Relaxed structures from a DFT study of Li on Ga's site at the threading mixed (a+c) dislocation in GaN (P63mc)

They can include metastable forms and reference structures, such as a clean host or a free molecule. Learned potentials proposed many of the starting structures, and made any amorphous part.

The defect in the dipole's cell (Ga335LiN336), relaxed in r2SCAN:
672
Lattice="19.2073 -19.3712 2.4399 18.9034 19.3712 -3.2153 0 0 10.3674" pbc="T T T"
N 16.954 11.995 -1.865
N 21.72 9.213 -1.755
N 20.172 11.983 -1.751
N 23.341 11.992 -1.781
N 15.474 14.848 -1.818
N 18.726 14.769 -1.663
Ga 13.678 10.166 -1.552
N 21.921 14.761 -1.636
Ga 28.101 7.412 -1.455
N 17.447 17.574 -1.462
Ga 15.299 7.291 -1.377
N 20.625 17.536 -1.443
Ga 16.896 10.119 -1.271
Ga 26.47 10.148 -1.346
Ga 15.338 12.95 -1.321
Ga 24.94 7.424 -1.154
Ga 23.311 10.157 -1.159
Ga 24.945 12.91 -1.175
Ga 18.558 7.351 -1.126
Ga 21.775 7.387 -1.058
Ga 20.122 10.132 -1.136
Ga 18.575 12.899 -1.128
Ga 21.778 12.906 -1.083
Ga 26.687 4.733 -1.044
Ga 17.152 15.702 -1.011
Ga 20.358 4.614 -0.888
Ga 23.552 4.647 -0.898
Ga 20.358 15.673 -0.944
Ga 35.334 0.988 -0.674
Ga 32.241 1.213 -0.657
Ga 28.616 2.094 -0.726
Ga 19.078 18.455 -0.732
Ga 19.151 1.824 -0.604
Ga 22.315 1.867 -0.602
Ga 25.478 1.916 -0.645
Ga 30.312 -0.507 -0.484
N 32.477 4.804 -0.54
Ga 21.065 -0.926 -0.279
Ga 24.226 -0.887 -0.298
Ga 27.366 -0.8 -0.31
N 7.07 4.642 -0.29
Ga 34.073 3.83 -0.219
Ga 12.851 0.54 -0.121
N 10.346 4.577 -0.117
N 8.856 7.397 -0.069
Ga 26.216 -3.63 0.034
Ga 9.879 0.843 0.029
Ga 3.561 0.921 0.035
Ga 6.727 0.914 0.031
N 31.309 -4.387 0.119
N 10.521 10.208 0.097
Ga 5.431 3.697 0.249
N 12.116 7.326 0.218
Ga 16.793 -3.798 0.315
Ga 29.49 -3.551 0.251
Ga 8.645 3.666 0.324
Li 31.385 3.429 0.431
N 13.706 4.414 0.4
Ga 7.202 6.47 0.444
N 13.722 10.18 0.421
N 28.027 7.413 0.482
Ga 11.921 3.577 0.554
Ga 10.423 6.414 0.635
N 15.332 7.283 0.596
N 26.424 10.164 0.597
N 15.374 12.968 0.647
Ga 31.274 -6.288 0.724
N 12.199 -4.772 0.72
N 16.92 10.122 0.695
Ga 15.397 -6.586 0.821
N 18.575 7.33 0.838
N 24.92 7.408 0.793
N 20.123 10.132 0.821
N 23.29 10.161 0.792
N 18.575 12.915 0.832
N 24.901 12.938 0.773
N 10.641 -7.441 0.887
N 17.143 4.506 0.944
N 29.843 4.615 0.866
N 26.634 4.682 0.892
N 21.776 7.372 0.896
Ga 12.079 9.206 0.864
N 21.754 12.925 0.871
N 17.132 15.725 0.95
N 33.472 -1.642 0.984
Ga 13.671 6.289 1.017
Ga 29.657 6.548 0.972
N 20.324 15.702 1.013
N 20.381 4.581 1.072
N 23.55 4.619 1.055
Ga 28.038 9.243 1.083
Ga 13.693 12.057 1.07
Ga 13.843 -4.067 1.178
Ga 33.122 -3.527 1.237
N 28.604 1.962 1.208
Ga 15.278 9.174 1.192
N 19.038 18.492 1.221
N 7.556 -7.4 1.25
Ga 12.274 -6.584 1.33
N 9.224 -4.667 1.269
N 35.339 1.037 1.287
N 32.195 1.386 1.293
N 25.498 1.873 1.315
N 30.288 -0.531 1.446
N 16.019 1.633 1.365
N 19.177 1.78 1.355
N 22.34 1.833 1.355
Ga 16.958 6.402 1.416
Ga 26.531 6.525 1.386
Ga 18.515 9.2 1.414
Ga 24.891 9.246 1.372
Ga 16.934 11.981 1.35
Ga 15.448 14.8 1.392
Ga 10.701 -9.241 1.514
N 6.16 -4.612 1.499
Ga 28.188 3.779 1.53
Ga 21.725 9.225 1.474
Ga 20.16 11.977 1.475
Ga 23.344 11.99 1.452
N 11.202 -1.984 1.564
N 27.372 -0.868 1.641
Ga 15.631 3.503 1.61
Ga 20.201 6.452 1.57
Ga 23.388 6.479 1.557
Ga 18.702 14.745 1.558
Ga 21.902 14.746 1.593
N 8.056 -1.849 1.682
N 14.77 -1.359 1.711
N 17.911 -1.057 1.732
N 21.088 -0.965 1.678
N 24.248 -0.926 1.657
Ga 35.136 -0.848 1.717
Ga 25.158 3.734 1.743
N 34.04 3.894 1.725
Ga 9.166 -6.505 1.786
Ga 10.828 -3.822 1.848
N 4.892 -1.833 1.754
N 12.834 0.569 1.808
Ga 18.827 3.653 1.765
Ga 22.015 3.699 1.8
Ga 17.424 17.535 1.763
Ga 20.597 17.513 1.783
Ga 32.111 -0.555 1.871
N 19.876 -3.751 2.023
N 23.035 -3.714 1.953
N 26.243 -3.681 1.996
N 3.585 0.944 1.99
N 6.751 0.94 1.986
N 9.894 0.883 1.98
Ga 27.136 1.006 2.045
Ga 30.3 1.443 2.014
N 23.056 -14.725 2.104
Ga 7.765 -3.708 2.135
Ga 17.678 0.828 2.118
Ga 20.813 0.909 2.1
Ga 23.971 0.948 2.079
Ga 33.837 2.032 2.066
N 30.698 4.082 2.081
N 19.879 -14.722 2.156
N 21.617 -11.981 2.246
N 24.819 -11.969 2.24
N 23.263 -9.226 2.25
N 21.62 -6.489 2.184
N 24.814 -6.462 2.172
N 29.515 -3.561 2.2
N 5.455 3.721 2.207
N 16.748 -14.659 2.311
N 20.084 -9.247 2.339
N 26.483 -9.197 2.315
N 28.056 -6.398 2.326
N 16.771 -3.88 2.252
Ga 4.63 -3.693 2.252
Ga 14.655 0.578 2.258
N 8.676 3.7 2.287
N 18.456 -11.968 2.389
N 18.469 -6.538 2.362
Ga 19.56 -1.886 2.448
Ga 22.72 -1.843 2.399
Ga 25.88 -1.803 2.401
Ga 29.05 -1.672 2.374
Ga 12.884 -1.407 2.41
Ga 9.705 -1.002 2.384
Ga 6.517 -0.93 2.446
N 7.225 6.489 2.404
Ga 19.6 -18.447 2.496
Ga 16.396 -2.034 2.537
Ga 3.342 -0.923 2.477
N 11.954 3.597 2.513
N 16.924 -9.254 2.591
Ga 32.462 4.737 2.578
N 10.46 6.432 2.602
Ga 21.456 -15.681 2.697
N 15.299 -11.93 2.686
N 31.339 -6.291 2.703
Ga 21.492 -4.625 2.691
Ga 24.669 -4.589 2.674
Ga 11.561 1.7 2.714
Ga 2.034 1.849 2.709
Ga 8.38 1.819 2.719
Ga 5.204 1.852 2.698
Ga 18.3 -15.669 2.788
Ga 23.21 -12.908 2.833
Ga 23.233 -7.374 2.839
N 15.334 -6.555 2.759
Ga 27.929 -4.498 2.804
N 12.115 9.199 2.838
Ga 20.042 -12.919 2.906
Ga 21.687 -10.156 2.919
Ga 24.868 -10.126 2.902
Ga 20.083 -7.413 2.938
Ga 26.441 -7.328 2.899
Ga 18.387 -4.685 2.855
Ga 7.088 4.615 2.931
N 29.514 6.619 2.902
Ga 28.08 -10.113 3.032
N 13.774 -9.233 2.992
N 13.723 -3.774 2.994
N 13.735 6.3 2.995
N 27.96 9.259 3.028
N 13.716 12.067 3.044
Ga 16.902 -12.883 3.107
Ga 18.538 -10.165 3.087
Ga 29.677 -7.272 3.138
Ga 10.353 4.533 3.096
Ga 8.844 7.38 3.147
N 12.167 -11.886 3.185
Ga 16.961 -7.442 3.218
N 33.111 -3.529 3.19
N 15.308 9.172 3.164
N 12.208 -6.523 3.269
Ga 15.315 -4.717 3.322
N 26.456 6.489 3.334
N 24.854 9.233 3.319
Ga 10.486 10.195 3.308
N 16.955 11.993 3.317
Ga 15.396 -10.153 3.411
Ga 31.355 -4.423 3.353
N 28.073 3.74 3.449
N 16.983 6.38 3.383
Ga 12.077 7.3 3.428
N 18.528 9.194 3.376
N 21.714 9.214 3.428
N 20.171 11.983 3.433
N 23.338 11.995 3.403
N 15.479 14.838 3.363
Ga 13.778 -12.857 3.495
N 10.631 -9.205 3.452
N 15.547 3.522 3.542
N 20.188 6.427 3.528
N 23.345 6.448 3.508
N 18.727 14.767 3.52
N 21.921 14.762 3.548
Ga 13.757 4.422 3.642
Ga 29.612 4.838 3.571
Ga 13.677 10.165 3.632
Ga 13.835 -7.443 3.658
N 9.102 -6.462 3.728
N 35.1 -0.816 3.668
N 18.778 3.623 3.723
N 25.08 3.686 3.692
N 20.626 17.534 3.74
N 17.448 17.568 3.722
N 10.732 -3.736 3.783
N 32.07 -0.557 3.805
N 21.959 3.656 3.755
Ga 15.297 7.291 3.807
Ga 28.03 7.489 3.753
Ga 26.449 10.175 3.838
Ga 12.262 -10.113 3.862
Ga 16.895 10.118 3.913
Ga 15.339 12.945 3.862
Ga 12.347 -4.724 3.966
N 23.918 0.897 4.034
N 27.105 0.978 4.003
N 30.313 1.448 3.966
N 33.843 2.083 4.007
Ga 24.916 7.429 4.027
Ga 20.118 10.133 4.047
Ga 23.302 10.161 4.025
Ga 24.938 12.92 4.008
Ga 10.706 -7.416 4.132
N 7.698 -3.659 4.081
N 17.629 0.791 4.067
N 20.762 0.862 4.053
Ga 18.553 7.351 4.058
Ga 21.764 7.389 4.125
Ga 18.574 12.898 4.056
Ga 21.775 12.908 4.1
N 4.58 -3.656 4.204
Ga 33.454 -1.726 4.199
N 14.62 0.553 4.191
Ga 17.092 4.557 4.157
Ga 26.617 4.722 4.162
Ga 17.153 15.698 4.173
Ga 20.358 15.672 4.24
N 28.984 -1.736 4.325
N 12.828 -1.326 4.346
N 9.646 -0.951 4.344
Ga 20.345 4.614 4.296
Ga 23.516 4.65 4.291
N 19.511 -1.937 4.403
N 22.672 -1.892 4.354
N 25.838 -1.848 4.355
N 3.294 -0.884 4.431
N 6.46 -0.884 4.402
N 19.618 -18.417 4.453
Ga 7.583 -7.397 4.487
Ga 9.253 -4.689 4.512
N 16.394 -2.109 4.487
Ga 35.337 0.977 4.515
Ga 25.467 1.913 4.538
Ga 28.589 2.125 4.471
Ga 19.079 18.452 4.45
N 21.445 -4.663 4.644
N 24.645 -4.619 4.634
Ga 32.228 1.255 4.555
Ga 15.992 1.713 4.587
Ga 19.149 1.824 4.579
Ga 22.31 1.866 4.582
N 32.457 4.729 4.583
N 21.469 -15.657 4.651
N 18.293 -15.633 4.739
Ga 6.153 -4.626 4.733
Ga 30.311 -0.472 4.706
N 11.499 1.783 4.672
N 1.992 1.887 4.662
N 5.163 1.891 4.653
N 8.342 1.866 4.676
N 23.221 -12.89 4.788
N 23.217 -7.387 4.794
N 18.315 -4.738 4.8
N 27.925 -4.539 4.775
Ga 11.15 -2.069 4.797
N 20.038 -12.901 4.855
N 21.676 -10.151 4.87
N 24.876 -10.121 4.86
N 20.043 -7.429 4.886
N 26.448 -7.34 4.864
Ga 8.024 -1.882 4.908
Ga 14.739 -1.279 4.948
Ga 21.064 -0.927 4.905
Ga 24.224 -0.891 4.886
Ga 27.363 -0.808 4.876
Ga 34.111 3.807 4.911
N 7.071 4.642 4.893
N 18.508 -10.16 5.032
N 28.106 -10.112 4.998
Ga 4.864 -1.855 4.981
Ga 17.889 -0.996 4.954
N 16.883 -12.852 5.05
N 29.714 -7.287 5.112
Ga 12.85 0.54 5.062
N 10.345 4.577 5.067
N 8.856 7.398 5.115
Ga 18.079 -17.498 5.202
N 16.898 -7.466 5.161
Ga 23.012 -3.68 5.18
Ga 26.215 -3.633 5.22
Ga 9.879 0.843 5.212
Ga 3.562 0.92 5.218
Ga 6.727 0.913 5.215
Ga 23.086 -14.751 5.332
N 15.202 -4.804 5.258
N 31.311 -4.391 5.302
Ga 19.863 -3.712 5.256
N 10.521 10.21 5.281
Ga 19.917 -14.755 5.387
N 15.349 -10.148 5.353
Ga 21.62 -6.464 5.416
Ga 24.799 -6.433 5.398
Ga 29.496 -3.546 5.436
Ga 5.432 3.697 5.432
N 12.116 7.327 5.402
Ga 16.785 -14.697 5.547
N 13.72 -12.781 5.453
Ga 21.644 -11.993 5.478
Ga 24.828 -11.978 5.465
Ga 23.268 -9.218 5.479
Ga 26.47 -9.191 5.537
Ga 28.023 -6.375 5.544
Ga 16.794 -3.796 5.499
Ga 8.646 3.666 5.508
N 29.555 4.822 5.503
Ga 18.501 -11.99 5.625
Ga 20.11 -9.242 5.575
N 13.764 -7.465 5.598
Ga 18.493 -6.511 5.602
N 13.704 4.414 5.582
Ga 7.202 6.47 5.627
N 13.722 10.18 5.605
Ga 11.92 3.578 5.738
N 28.003 7.472 5.695
N 12.193 -10.102 5.802
Ga 16.975 -9.267 5.831
Ga 31.191 4.043 5.817
Ga 10.423 6.414 5.819
N 15.332 7.282 5.78
N 26.415 10.182 5.784
N 15.376 12.965 5.831
Ga 15.372 -11.972 5.923
Ga 31.274 -6.29 5.908
N 12.2 -4.764 5.904
N 16.92 10.121 5.879
Ga 15.398 -6.581 6.003
N 18.574 7.33 6.022
N 24.907 7.416 5.973
Ga 12.079 9.207 6.048
N 20.121 10.133 6.005
N 23.286 10.165 5.976
N 18.574 12.915 6.016
N 24.897 12.946 5.958
N 10.637 -7.423 6.071
N 17.142 4.506 6.128
N 26.64 4.69 6.109
Ga 29.637 6.608 6.128
N 21.773 7.373 6.081
N 21.753 12.927 6.054
N 17.132 15.725 6.134
Ga 13.843 -9.255 6.234
N 33.475 -1.666 6.161
N 23.547 4.623 6.243
Ga 13.671 6.289 6.201
N 20.324 15.703 6.197
N 20.38 4.582 6.257
Ga 28.03 9.283 6.284
Ga 13.694 12.056 6.254
Ga 12.261 -11.885 6.441
N 7.547 -7.382 6.431
Ga 13.845 -4.06 6.362
Ga 33.125 -3.543 6.415
N 28.651 2.062 6.425
Ga 15.277 9.174 6.376
N 19.039 18.493 6.405
Ga 12.274 -6.576 6.513
N 9.222 -4.659 6.452
N 35.361 1.024 6.47
N 32.261 1.304 6.482
N 16.02 1.633 6.549
N 19.178 1.78 6.539
N 22.344 1.834 6.539
N 25.505 1.879 6.493
Ga 16.935 11.98 6.535
N 30.284 -0.501 6.627
Ga 16.958 6.402 6.6
Ga 26.517 6.543 6.567
Ga 18.514 9.199 6.598
Ga 24.886 9.252 6.556
Ga 23.342 11.993 6.637
Ga 15.451 14.795 6.577
Ga 10.686 -9.222 6.692
N 6.157 -4.606 6.682
N 11.202 -1.981 6.748
Ga 28.274 3.899 6.745
Ga 23.385 6.482 6.744
Ga 21.723 9.226 6.659
Ga 20.159 11.977 6.659
Ga 18.702 14.745 6.742
N 24.25 -0.922 6.84
N 27.378 -0.844 6.823
Ga 15.634 3.502 6.796
Ga 20.2 6.452 6.755
Ga 21.902 14.747 6.777
N 4.892 -1.831 6.937
N 8.055 -1.846 6.865
N 14.769 -1.36 6.894
N 17.911 -1.057 6.916
N 21.089 -0.965 6.862
Ga 35.136 -0.854 6.898
Ga 18.828 3.653 6.95
Ga 25.164 3.737 6.923
N 34.136 3.876 6.852
Ga 17.426 17.537 6.946
Ga 9.161 -6.496 6.97
Ga 10.828 -3.818 7.032
Ga 32.107 -0.592 7.047
N 12.835 0.57 6.992
Ga 22.017 3.699 6.986
Ga 20.597 17.514 6.967
N 23.036 -3.711 7.137
N 18.042 -17.457 7.154
N 19.876 -3.751 7.207
N 26.246 -3.669 7.181
N 3.589 0.943 7.174
N 6.753 0.941 7.17
N 9.895 0.884 7.164
Ga 27.17 1.042 7.206
Ga 30.402 1.535 7.243
Ga 33.857 2.03 7.242
N 19.882 -14.722 7.337
N 23.057 -14.725 7.287
Ga 7.763 -3.704 7.319
Ga 17.679 0.828 7.302
Ga 20.816 0.91 7.283
Ga 23.981 0.952 7.262
N 21.619 -11.981 7.429
N 24.82 -11.968 7.423
N 23.264 -9.225 7.434
N 21.621 -6.488 7.367
N 24.816 -6.457 7.356
N 16.773 -3.88 7.436
Ga 4.628 -3.69 7.436
N 29.518 -3.55 7.382
Ga 14.656 0.578 7.442
N 5.46 3.722 7.39
N 16.759 -14.651 7.486
N 20.086 -9.247 7.522
N 26.484 -9.195 7.499
N 18.47 -6.539 7.546
N 28.058 -6.393 7.51
Ga 29.055 -1.652 7.549
N 8.678 3.701 7.471
N 18.46 -11.968 7.57
Ga 19.561 -1.886 7.632
Ga 22.723 -1.841 7.583
Ga 25.887 -1.787 7.583
Ga 12.883 -1.404 7.593
Ga 9.704 -1.001 7.568
Ga 6.517 -0.928 7.629
N 31.139 3.659 7.625
N 7.227 6.49 7.588
Ga 19.601 -18.449 7.68
Ga 16.396 -2.034 7.721
Ga 3.342 -0.922 7.661
N 11.955 3.597 7.697
N 16.925 -9.259 7.775
N 10.461 6.433 7.786
Ga 21.458 -15.682 7.879
N 15.311 -11.946 7.869
N 15.338 -6.554 7.942
N 31.34 -6.29 7.887
Ga 21.494 -4.624 7.875
Ga 24.672 -4.583 7.857
Ga 11.562 1.701 7.898
Ga 2.039 1.849 7.892
Ga 8.381 1.82 7.903
Ga 5.206 1.852 7.882
Ga 32.723 4.695 7.948
Ga 18.308 -15.67 7.967
Ga 23.212 -12.907 8.017
Ga 23.235 -7.372 8.022
Ga 18.388 -4.686 8.038
Ga 27.933 -4.49 7.986
N 12.116 9.2 8.021
Ga 20.046 -12.919 8.088
Ga 21.689 -10.155 8.102
Ga 24.869 -10.125 8.085
Ga 20.084 -7.412 8.122
Ga 26.442 -7.325 8.083
Ga 7.091 4.615 8.115
N 29.606 6.452 8.09
Ga 28.081 -10.112 8.215
N 13.783 -9.23 8.174
N 13.726 -3.774 8.18
N 13.737 6.3 8.179
N 27.99 9.213 8.223
N 13.716 12.069 8.228
Ga 16.92 -12.886 8.297
Ga 18.542 -10.165 8.27
Ga 29.677 -7.271 8.322
Ga 10.354 4.533 8.28
Ga 8.845 7.381 8.331
N 15.309 9.173 8.348
N 12.192 -11.877 8.38
Ga 16.962 -7.445 8.402
N 33.118 -3.538 8.373
N 12.213 -6.521 8.453
Ga 15.317 -4.718 8.505
Ga 31.358 -4.421 8.538
N 26.479 6.489 8.505
N 24.863 9.227 8.502
Ga 10.487 10.196 8.492
Ga 15.4 -10.155 8.594
N 10.635 -9.199 8.634
N 16.987 6.38 8.567
Ga 12.078 7.3 8.611
N 18.53 9.195 8.56
Ga 13.803 -12.834 8.669
N 15.552 3.522 8.727
N 28.297 3.849 8.747
N 20.195 6.427 8.713
N 23.363 6.448 8.695
Ga 13.84 -7.44 8.842
Ga 13.76 4.422 8.826
N 9.103 -6.459 8.913
N 35.101 -0.815 8.852
N 18.787 3.624 8.908
N 21.981 3.66 8.94
N 25.14 3.691 8.87
Ga 30.017 4.68 8.857
Ga 12.271 -10.097 9.047
N 10.734 -3.735 8.968
N 32.073 -0.597 8.987
Ga 12.349 -4.723 9.149
N 20.766 0.864 9.236
N 23.925 0.905 9.218
N 27.108 0.997 9.162
N 30.315 1.369 9.184
N 33.839 2.093 9.193
Ga 10.71 -7.41 9.315
N 7.698 -3.657 9.265
N 17.631 0.791 9.251
Ga 17.098 4.558 9.341
N 4.579 -3.653 9.388
Ga 33.469 -1.741 9.383
N 14.621 0.553 9.375
N 22.674 -1.888 9.537
N 25.84 -1.839 9.537
N 28.973 -1.752 9.507
N 12.829 -1.326 9.53
N 9.646 -0.95 9.528
N 19.628 -18.422 9.635
N 19.512 -1.936 9.587
N 3.294 -0.883 9.615
N 6.46 -0.883 9.585
Ga 7.579 -7.384 9.675
Ga 9.254 -4.687 9.696
N 16.394 -2.11 9.672
N 21.483 -15.659 9.834
N 21.446 -4.661 9.827
N 24.646 -4.615 9.817
Ga 15.993 1.712 9.771
N 1.991 1.888 9.846
N 5.163 1.891 9.837
N 18.332 -15.641 9.917
Ga 6.152 -4.621 9.918
N 11.5 1.783 9.856
N 8.342 1.867 9.86
N 20.046 -12.9 10.038
N 23.225 -12.89 9.972
N 24.877 -10.121 10.043
N 23.218 -7.385 9.977
N 26.447 -7.34 10.047
N 18.315 -4.738 9.983
N 27.922 -4.543 9.957
Ga 11.15 -2.068 9.981
N 21.678 -10.15 10.054
N 20.043 -7.428 10.069
Ga 8.024 -1.88 10.092
Ga 14.739 -1.28 10.132
Ga 17.889 -0.996 10.138
N 16.902 -12.857 10.239
N 18.512 -10.159 10.215
N 28.106 -10.111 10.182
Ga 4.863 -1.853 10.165
N 16.898 -7.468 10.344
N 29.714 -7.286 10.296
Ga 18.091 -17.503 10.383
N 15.202 -4.809 10.442
Ga 19.863 -3.711 10.439
Ga 23.012 -3.678 10.364
Ga 23.093 -14.751 10.516
N 15.352 -10.156 10.533
Ga 19.937 -14.755 10.572
N 13.757 -12.841 10.603
Ga 24.83 -11.977 10.649
Ga 21.621 -6.463 10.6
Ga 24.799 -6.431 10.581
Ga 16.838 -14.706 10.729
Ga 21.649 -11.992 10.662
Ga 23.27 -9.216 10.663
Ga 26.47 -9.191 10.721
Ga 28.021 -6.377 10.728
Ga 18.513 -11.987 10.812
Ga 20.112 -9.24 10.759
N 13.763 -7.475 10.782
Ga 18.493 -6.511 10.786
N 12.203 -10.135 10.985
Ga 16.977 -9.269 11.016
Ga 15.385 -11.977 11.111
Ga 13.846 -9.267 11.421
Ga 12.3 -11.928 11.611
N 18.042 -17.455 12.337
